{"formula": "AlSi2C2N", "sg": "P3m1", "xc": "an optimally tuned hybrid (PBE-based)", "computed difference between the minimum direct gap and the fundamental gap with the optimally tuned hybrid functional [eV]": 1.59, "tuned short-range exact-exchange mixing parameter [%]": 25.0, "spread of the Wannier function used for tuning [Å²]": 1.82}
{"formula": "TlBaMg3V3O12", "sg": "Imma", "xc": "an optimally tuned hybrid (PBE-based, with a spin-orbit correction)", "computed difference between the minimum direct gap and the fundamental gap with the optimally tuned hybrid functional [eV]": 0.18}
{"formula": "NH4In4IBr4", "sg": "P-4", "xc": "an optimally tuned hybrid (PBE-based, with a spin-orbit correction)", "computed difference between the minimum direct gap and the fundamental gap with the optimally tuned hybrid functional [eV]": 0.10}
{"formula": "AgCuSb2Se4", "sg": "#11", "xc": "an optimally tuned hybrid (PBE-based, with a spin-orbit correction)", "computed difference between the minimum direct gap and the fundamental gap with the optimally tuned hybrid functional [eV]": 0.04}
{"formula": "aluminum nitride (AlN)", "sg": "#178", "xc": "an optimally tuned hybrid (PBE-based)", "computed difference between the minimum direct gap and the fundamental gap with the optimally tuned hybrid functional [eV]": 0.00, "tuned short-range exact-exchange mixing parameter [%]": 27.4, "spread of the Wannier function used for tuning [Å²]": 1.41}